- Ag2ZrAl (Fm-3m, no. 225): r2SCAN Ag-4d N(EF) per eV per Ag atom 0.055, Zr-4d N(EF) per eV per Zr atom 0.83, Al-3p N(EF) per eV per Al atom 0.21
- Zr2CrNiIr2Al2 (P-4m2): r2SCAN interband ε2 averaged over 800–2500 nm 15
- Sr5Bi3H (I4/mcm, no. 140): r2SCAN+rVV10 minimum strontium–hydrogen bond distance d_min 2.49 Å, minimum strontium–bismuth bond distance d_min 3.27 Å
- Y6SnGe2S3 (C2/m, no. 12): r2SCAN average atomic basin volume of yttrium from Bader analysis 16.1 Å^3, average atomic basin volume of tin from Bader analysis 38.4 Å^3, average atomic basin volume of germanium from Bader analysis 34.1 Å^3, average atomic basin volume of sulfur from Bader analysis 29.7 Å^3
- La2Ni5C3 (P4/mbm, no. 127): r2SCAN C 2p PDOS per atom integrated over occupied states 3.4, centroid of the occupied C 2p PDOS (EF = 0) -5.12 eV
- IrZnSn4 (C2/m, no. 12): r2SCAN interband imaginary permittivity ε″ at 0.5 eV 64, interband imaginary permittivity ε″ at 0.75 eV 43, interband imaginary permittivity ε″ at 1 eV 39, interband imaginary permittivity ε″ at 1.25 eV 34, interband imaginary permittivity ε″ at 1.5 eV 33, interband imaginary permittivity ε″ at 2 eV 31
- Na2InAsTe4 (P2/m, no. 10): r2SCAN+rVV10 As NQCC (absolute value) 11.0 MHz, highest pure quadrupole resonance frequency of arsenic 5.67 MHz
- ZrSn2 (Fddd, no. 70): r2SCAN color coordinate L* 78, CIE a* 0.00, yellowness (b*) -2, chroma in the CIE L*a*b* colour space 2
- C14H19NO5 (P1, no. 1): r2SCAN+rVV10 shifted to the HSE06 gap principal refractive index at 589 nm (35° from b) 1.54, real part of the refractive index at 589 nm with the electric field 31° off the a axis 1.69, refractive index at 46° from [001] at a wavelength of 589 nm 1.76
- Bi4NiS7 (C2/m): r2SCAN stiffness matrix element C11 67.2 GPa, stiffness matrix element C12 26.8 GPa, stiffness matrix element C13 21.5 GPa, stiffness matrix element C22 101 GPa, stiffness matrix element C23 17.7 GPa, stiffness matrix element C33 59.0 GPa
- Ag2MnTeO6 (R3): r2SCAN+U stiffness matrix element C15 1.2 GPa
- Sc3NiRh2Sn3 (P-62m, no. 189): r2SCAN color coordinate L* 75, CIE a* 1, yellowness (b*) 0.00, chroma in the CIE L*a*b* colour space 1
- SrYO(BO3) (Pnma, no. 62): HSE06 theoretical direct band gap 5.90 eV, theoretical fundamental gap including spin–orbit effects 5.90 eV
- V2Rh3Pt3 (Pm): r2SCAN average atomic basin volume of vanadium from Bader analysis 9.0 Å^3, average atomic basin volume of rhodium from Bader analysis 14.6 Å^3, average atomic basin volume of platinum from Bader analysis 16.8 Å^3
- NaBi(SO4)2 (P2_1/m, no. 11): r2SCAN formation energy relative to the convex hull 0.0 meV/atom, cohesive energy (E_coh) 4.31 eV/atom, crystal density 4.44 g/cm3, formation energy with SOC -1.593 eV/atom
- SrIn2Bi (P4/mmm, no. 123): r2SCAN+rVV10 In NQCC (absolute value) 132 MHz, highest pure quadrupole resonance frequency of indium 21.3 MHz, electric field gradient (EFG) Vzz at bismuth nuclei 57.6 ×10²¹ V/m², EFG asymmetry parameter η at the Bi site 0.00, Bi NQCC (absolute value) 587 MHz, highest pure quadrupole resonance frequency of bismuth 97.9 MHz
- Ca2Ni4InAs3 (P-4m2, no. 115): r2SCAN absorption cross section per particle volume (C_abs/V) for a small sphere immersed in water, 400 to 700 nm 26 μm²/μm³, absorption cross section per particle volume (C_abs/V) for a small sphere immersed in water, 700 to 1350 nm 7.8 μm²/μm³
- Li3YBi2S6 (C2/m, no. 12): r2SCAN average atomic basin volume of lithium from Bader analysis 4.0 Å^3, average atomic basin volume of yttrium from Bader analysis 14.4 Å^3, average atomic basin volume of bismuth from Bader analysis 21.0 Å^3, average atomic basin volume of sulfur from Bader analysis 31.0 Å^3
- VMn4Ga3 (P4/mmm): r2SCAN interband imaginary permittivity ε″ at 3 eV 16, interband imaginary permittivity ε″ at 5 eV 11
- Ba2AuP (Fm-3m): r2SCAN+rVV10 ratio of bulk modulus to shear modulus 1.74, longitudinal wave velocity 3.33 km/s, transverse sound velocity 1.90 km/s, mean sound velocity vm 2.12 km/s, Debye temperature θD 203 K, minimal lattice thermal conductivity (k_min) 0.41 W m⁻¹ K⁻¹
- Zr6MnIr5 (Cmmm, no. 65): r2SCAN theoretical energy band gap 0.00 eV
- TlSr2RuO6 (C2/m): r2SCAN shifted to the HSE06 gap theoretical optical absorption onset relative to Eg 0.56 eV, direct absorption onset at α = 10 μm⁻¹ 2.72 eV, 589 nm absorption coefficient due to k-conserving transitions 0.18 per μm, η_max of an ideal 0.5 μm thick solar cell (direct transitions only) 13.2 %
- GdCoC2 (Amm2, no. 38): r2SCAN intraband plasma frequency 1.97 eV, r.m.s. Fermi speed 2.39 ×10⁵ m/s, resistivity–mean free path product (ρλ) 32.9 ×10⁻¹⁶ Ω m², minimum plasma energy ħω_p 1.84 eV, ωp,max 2.14 eV, ρλ product along the best axis 26.5 ×10⁻¹⁶ Ω m²
- TlSc(CO3)2 (C2/c): r2SCAN valence-band separation Ev1 − Ev2 0.02 eV
- RuRh2Pd (R-3m, no. 166): r2SCAN average atomic basin volume of ruthenium from Bader analysis 13.2 Å^3, average atomic basin volume of rhodium from Bader analysis 14.0 Å^3, average atomic basin volume of palladium from Bader analysis 14.5 Å^3
- lithium niobate-type zinc metagermanate: r2SCAN ratio of bulk modulus to shear modulus 1.96, longitudinal wave velocity 7.63 km/s, transverse sound velocity 4.20 km/s, mean sound velocity vm 4.68 km/s, Debye temperature θD 659 K, minimal lattice thermal conductivity (k_min) 2.0 W m⁻¹ K⁻¹
- ZrP2S8 (P-4n2, no. 118): r2SCAN+rVV10 pressure coefficient of the band gap dE_g/dP -177 meV/GPa, theoretical volume deformation potential of the band gap aV 2.78 eV, theoretical direct band gap deformation potential ∂Eg,dir/∂ln V 2.78 eV, bulk modulus B 15.7 GPa
- Fr2AgAsS4 (P-1, no. 2): r2SCAN+rVV10 average net Bader charge per Fr atom 0.83 e, average net Bader charge per Ag atom 0.40 e, average net Bader charge per As atom 1.19 e, average net Bader charge per S atom -0.81 e
- BiTi2Se6 (C2/m, no. 12): r2SCAN+rVV10 centroid of the occupied Se 4p PDOS (EF = 0) -2.42 eV
- CaMgPtSn (Amm2, no. 38): r2SCAN color coordinate L* 75, CIE a* 2, yellowness (b*) 1, chroma in the CIE L*a*b* colour space 3
- Na2RaP2 (I4/mmm): r2SCAN+rVV10 electron mass m* in the basal (ab) plane 0.51 m_0, electron effective mass along c 0.49 m_0
- Ca3Ni2Ge2 (Pbcm): r2SCAN electric field gradient (EFG) Vzz at nickel nuclei 4.19 ×10²¹ V/m², EFG asymmetry parameter η at the Ni site 0.54, Ni NQCC (absolute value) 16.4 MHz, highest pure quadrupole resonance frequency of nickel 8.59 MHz